With DFT-r2SCAN, we obtain for an In atom (neighbours O at 2.12, 2.19, 2.20 and 2.33 Å; nearest metal Ga at 3.12 Å; 1.99 Å from the defect) with the most spin in its sphere at an O vacancy (charge +1; the missing O was bonded to 2 In and 1 Ga; nearest metals In at 2.0 Å, In at 3.0 Å, Ga at 3.1 Å, Ga at 3.2 Å and Ga at 3.3 Å) in a-InGaO (In:Ga = 1:1) (remark: a learned potential made the glass; this form is never the stable one in HSE06) a s-channel spin population in the atom's projector augmented-wave sphere of 0.230 electrons, a p-projected spin density integrated over the atomic PAW sphere of 0.096 electrons and a d-orbital spin population in the atom's PAW sphere of -0.004 electrons.

With r²SCAN ΔSCF on r²SCAN+rVV10 geometries, we obtain for a surface Ti atom (bonded to 7 Si, and to F of the adsorbate; level with the adsorbate-free surface's top heavy atom; one of 2 alike) beside reacted octafluorocyclobutane (split into F (on Ti), C4F5 (on Ti) and 2 × F (on Si and Ti)) on clean (001)-oriented C54 TiSi2 surface (coverage 0.64 per nm²) (remark: its lab check passed, but had no case like this; the thin slab distorts; the surface is metastable, as it has a lower form; other products may be lower) a XPS chemical shift of Ti 2p3/2 from the substrate component of 0.71 eV, an initial-state contribution to the Ti 2p3/2 core-level shift relative to the substrate peak of 1.05 eV and a screening component of the substrate-referenced titanium 2p3/2 binding-energy shift of -0.34 eV.

With ωB97M-V without VV10//ωB97X-D3(BJ), we obtain for gaseous MoCl2(CO)3 (name: tricarbonyldichloromolybdenum) (remark: not checked against measurements; a ground state's spin is unsure) an isotropic static electronic polarizability of 17.5 Å^3.

With rev-vdW-DF2, we obtain for CH3N(CH3)CH2C(CH3)O adsorbed on Si-terminated NiSi2(111) a ZPE change on adsorption of 0.09 eV, a q_Bader(ads) of -1.33 e, a Δφ on adsorption at 1.15 nm² per adsorbate of -1.08 eV and a highest harmonic wavenumber of the adsorbate of 3094 cm^-1.

With RPBE on rescaled r²SCAN geometries, we obtain for a free-standing 1.18 nm thick (001) film of niobium arsenide (NbAs) (I41md) (8 atomic layers, unlike faces with the top one Nb-terminated) (remark: this method missed its lab check on elements' work functions) a mean work function φ (upper and lower surfaces) of 4.26 eV.

Calculations on the band of the antisymmetric deformation of SiH3 bonded to O (2 modes per cell) at the reacting site before the step O-SiH3* + H2O → O-SiH2(OH)* + H2 (earlier: SiH3(NiPr2) binds at O-H and loses NiPr2 as HNiPr2) on SiO2(101) (α-cristobalite, 4.9 single silanols/nm²) (1.6 nm² cell) with r²SCAN+rVV10 (remark: not checked against measurements) yield an infrared band strength per cell for out-of-plane polarisation of 26 km/mol.

With optB88-vdW//rev-vdW-DF2, we obtain for alpha-titanium tribromide (remark: not checked against measurements; has imaginary modes; open d shells are described poorly without a U) a Gibbs free energy of formation at 200 °C from solid Ti and Br2 gas at 1 bar (harmonic approximation) of -1.261 eV atom⁻¹, a Gibbs free energy of formation at 300 °C from solid Ti and Br2 gas at 1 bar (harmonic approximation) of -1.204 eV atom⁻¹ and a Gibbs free energy of formation at 400 °C from solid Ti and Br2 gas at 1 bar (harmonic approximation) of -1.148 eV atom⁻¹.

With PBE0-D3(BJ)//ωB97X-D3(BJ), we obtain for the gas-phase dissociation Si(CH2Ph)(OMe)3 → Si(OMe)3 + CH2Ph (remark: not checked against measurements) a 0 K bond dissociation energy of 3.46 eV.

With RPBE-D3//r²SCAN+rVV10, we obtain for SiCl4 adsorbed on a bare Si0.5Ge0.5(100) slab, p(2×2), dimers buckled (coverage 0.82 per nm², reacted: split into SiCl3 (on Ge) and Cl (on Si), 1 Si-Cl bond opened) (remark: the same calculation in r2SCAN+rVV10 missed its lab check; one random arrangement of the alloy; other products may be lower) a reactive adsorption energy relative to the gas-phase molecule (negative = exothermic) of -1.93 eV.

With ωB97M-V/C-PCM//B3LYP-D4, we obtain for the aqueous cleavage of the Si-O bond of SiF3-OSi(OH)3 (a cluster model of SiO2) by HF with acetic acid (3 further explicit waters, etchant at 1 mol/L, its parts already together, associative path) (remark: this method missed its lab check) a Gibbs free energy of the reactant complex relative to the separated reactants at 25 °C of 20.3 kJ/mol, a Gibbs free energy of the first transition state (Si-F bond formation and H transfer) relative to the separated reactants at 25 °C of 33.6 kJ/mol, a G_rel of the 1st intermediate (adduct, T = 25 °C, referenced to separated reactants) of 12.4 kJ/mol, a Gibbs free energy of TS2 (Si–O bond formation) relative to the separated reactants at 25 °C of 28.7 kJ/mol, a relative Gibbs energy of the adduct INT2 (25 °C, separated reactants as zero) of 17.4 kJ/mol and a Gibbs free energy of TS3 (H transfer) relative to the separated reactants at 25 °C of 19.0 kJ/mol.

With DFT-HSE06, we obtain for Si_La–F_O in hexagonal lanthanum oxide (P-3m1) (in its lowest form at each charge) (remark: its two charges lie on unlike sites or axes; not checked against measurements) a defect level E(+2/0) − Ev, hydrostatic strain with ΔV/V₀ = -1.5% of 4.617 eV, a defect level E(+2/0) − Ev, hydrostatic strain with ΔV/V₀ = +1.5% of 4.578 eV, a thermodynamic transition level ε(+2/0) relative to the valence band maximum under -2% biaxial strain in the (001) plane of 4.788 eV, a thermodynamic transition level ε(+2/0) relative to the valence band maximum under +2% biaxial strain in the (001) plane of 4.321 eV, a (+2/0) charge transition level above the VBM at -1% strain under uniaxial stress along [100], most favorable defect orientation of 4.587 eV and a (+2/0) charge transition level above the VBM at +1% strain under uniaxial stress along [100], most favorable defect orientation of 4.574 eV.

Calculations on one Ta atom on free-standing monolayer 1T-ZrS2 with one S vacancy in the upper face (where it lands from below) with r²SCAN+rVV10 (remark: the spin state depends on the k-mesh) yield a μ_Ta (Hirshfeld) of 0.10 μ_B and a net spin magnetization of 1 μ_B.